DFT results

orthorhombic Tl$_2$TiO$_3$ [Pnma], (1 0 2) surface by r²SCAN -> surface energy γ 0.28 J m⁻²
monoclinic CrTaO$_4$ [P2/c] by HSE06 -> HSE06 Raman efficiency of the most intense line above 50 cm⁻¹ 98.1 10⁻⁹ per cm and steradian, total Raman dS/dΩ (HSE06, non-LO modes with ω > 50 cm⁻¹) 756.2 10⁻⁹ per cm and steradian, integrated intensity of the strongest Raman mode normalized to the total spectral area, calculated with HSE06 13 %, highest zone-centre vibrational wavenumber from HSE06, excluding the LO shift 839 cm-1
tetragonal Fe$_4$Zn$_5$ [I4/mmm] by r²SCAN -> width of the spectral range with hyperbolic behavior 0.00 eV, C* 6, perceptual lightness L* 79, a* value 0.00, yellowness (b*) 6, lowest of the three principal plasma energies 6.31 eV
orthorhombic La$_3$SnS$_6$ [Cmc2$_1$] by r2SCAN+rVV10 -> magnetic moment 0.00 Bohr magnetons per atom
orthorhombic Cu$_3$TaTe$_2$S$_2$ [Cmm2] by r²SCAN -> atomic volume 23.5 Å^3/atom
monoclinic Pr$_2$Ni [C2/m], (0 0 1) surface, without spin polarization by r²SCAN -> work function 2.76 eV
rhombohedral SrTi(BO$_3$)$_2$ [R$\bar{3}$] by Boltzmann equation in r2SCAN -> r2SCAN BTE coherent share of κ$_{lat}$ at 300 K 6.79 %, max-to-min anisotropy ratio of the phonon thermal conductivity at 300 K from r²SCAN BTE calculations 1.94, minimum over directions of the r2SCAN lattice thermal conductivity (LTC) at 300 K 3.36 W/(m K), average frequency-normalised phonon linewidth at 300 K (Boltzmann transport, r2SCAN) 2.26 %, average lattice thermal conductivity at 300 K from the Boltzmann transport equation with r2SCAN 5.47 W/(m K)
BiPdSe [P213] by PBEsol -> atomic volume 22.1 Å^3/atom